DFT results

1. gaseous WF2(OH)⁺, singlet, cation of: difluoro(hydroxo)tungsten: r2SCAN-D4//ωB97X-D3(BJ) (remark: a ground state's spin is unsure) singlet–triplet electronic energy gap (E$_{T}$ − E$_{S}$) 0.03 eV
2. Co(CH$_{3}$N(CH$_{2}$)CH$_{2}$CH$_{2}$N(CH$_{3}$)CH$_{3}$)Cl$_{2}$(ads) on CoSi(100) terminated by a mixed Co/Si layer: RPBE//rev-vdW-DF2 (remark: the same calculation in rev-vdW-DF2 missed its lab check) formation energy with Co(s), CH$_{4}$(g), NH$_{3}$(g), HCl(g) and H$_{2}$(g) as reference species 6.37 eV
3. AlHCl$_{2}$ adsorbed on the Ru(0001) surface: rev-vdW-DF2 (remark: this method missed its lab check) energy of adsorption (negative = exothermic) -2.93 eV, E$_{f}$ [reference phases: Al(s), HCl(g), H$_{2}$(g)] -4.60 eV
4. an isolated pair of neutral Ca and Xe atoms, lowest electronic state found, the interaction energy over the bare nuclei's repulsion: scalar-relativistic r2SCAN (remark: not checked against measurements) screening function at an interatomic distance of 2 Å 0.000978, screening function at an interatomic distance of 2.2 Å 0.000575, screening function at an interatomic distance of 2.4 Å 0.000341, screening function at an interatomic distance of 2.6 Å 0.000208, screening function at an interatomic distance of 2.8 Å 0.000133, screening function at an interatomic distance of 3 Å 8.99e-05